According to ωB97M(2) with measured sublimation enthalpies and rev-vdW-DF2's formation energy of the solid, the reaction IrCp(CO)2(g) + 2 Al(C2H5)3(g) → IrAl(s) + AlCp(g) + 3 C2H4(g) + 3 C2H6(g) + 2 CO(g) (remark: the same calculation in ωB97M-V missed its lab check) has a reaction enthalpy ΔH at T = 298 K of 0.80 eV.
According to ωB97M(2) with measured sublimation enthalpies, the reaction Rh(C2H4)2Cp(g) + 23/2 H2(g) → Rh(s) + 9 CH4(g) (remark: the same calculation in ωB97M-V missed its lab check) has a reaction enthalpy ΔH at T = 298 K of -9.44 eV.
At the ωB97M(2) with measured sublimation enthalpies level, the overall reaction MoBr$_{4}$(g) + 2 HCOOH(g) → Mo(s) + 2 CO$_{2}$(g) + 4 HBr(g) (remark: the same calculation in ωB97M-V missed its lab check) shows a reaction enthalpy ΔH at T = 298 K of -0.15 eV.
According to ωB97M-V with measured sublimation enthalpies, the reaction Ru(chd)(CO)3(g) + 3 N2O(g) → Ru(s) + C6H6(g) + 3 CO2(g) + H2(g) + 3 N2(g) (chd: 1,3-cyclohexadiene) (remark: this method missed its lab check) has a reaction enthalpy ΔH at T = 298 K of -10.42 eV.
At the ωB97M(2) with measured sublimation enthalpies and rev-vdW-DF2's formation energy of the solid level, the reaction 2/3 Ru3(CO)12(g) + 3 SiH4(g) → Ru2Si3(s) + 8 CO(g) + 6 H2(g) (remark: the same calculation in ωB97M-V missed its lab check) shows a reaction enthalpy ΔH at T = 298 K of 1.41 eV.
According to ωB97M(2) with measured sublimation enthalpies and rev-vdW-DF2's formation energy of the solid, the reaction 5 Al(CH3CH(CH2)CH3)3(g) + 2 Co(CO)3(NO)(g) → Co2Al5(s) + 15 CH3C(CH2)CH3(g) + 6 CO(g) + 15/2 H2(g) + 2 NO(g) (remark: the same calculation in ωB97M-V missed its lab check) has a reaction enthalpy ΔH at T = 298 K of 15.62 eV.
According to ωB97M(2) with measured sublimation enthalpies and rev-vdW-DF2's formation energy of the solid, the reaction RhH(PF3)4(g) + AlI3(g) + H2(g) → RhAl(s) + 4 PF3(g) + 3 HI(g) (remark: the same calculation in ωB97M-V missed its lab check) has a reaction enthalpy ΔH at T = 298 K of 2.86 eV.
At the ωB97M-V with measured sublimation enthalpies and rev-vdW-DF2's formation energy of the solid level, the reaction NiCp(NO)(g) + 2 SiH4(g) → NiSi2(s) + 1/3 CpH(g) + 2/3 C2H2(g) + HCN(g) + CO(g) + 13/3 H2(g) (remark: this method missed its lab check) shows a reaction enthalpy ΔH at T = 298 K of -1.84 eV.